Calculated properties

Compound; Case; Functional; Remark; Electronic reaction energy [eV]; Reaction free energy with each gas at 1 bar (200 °C) [eV]; Reaction free energy with each gas at 1 bar (300 °C) [eV]; Reaction free energy with each gas at 1 bar (400 °C) [eV]
reaction 1/2 [Cu(Me-amd)]2(g) → Cu(s) + 1/2 HMe-amd(g) + 1/2 CH3CHNCH3(g) + 1/2 HCN(g); HMe-amd: N,N'-dimethylacetamidine, Me-amd: N,N'-dimethylacetamidinate; rev-vdW-DF2; this method missed its lab check, putting depositions too far uphill; 0.37; -0.55; -0.72; -0.90